DFT (r2SCAN) gives Ba1 La2 Si6 (No. 191) a bulk modulus B0 of 70 GPa.